{"compound": "Ti2Mn2Ir2GaSi", "space_group": "C222", "system": "spins up-up-down", "method": "BLYP", "net magnetization [μ_B/atom]": 0.00}
{"compound": "MgNiSn2O6", "space_group": "#146", "system": "FM", "method": "r²SCAN", "net magnetization [μ_B/atom]": 0.20}
{"compound": "Sc2Mn2CSi2", "space_group": "#12", "system": "FM", "method": "r²SCAN", "net magnetization [μ_B/atom]": 0.41}
{"compound": "Bi2FeScO6", "space_group": "#123", "method": "SCAN", "net magnetization [μ_B/atom]": 0.19}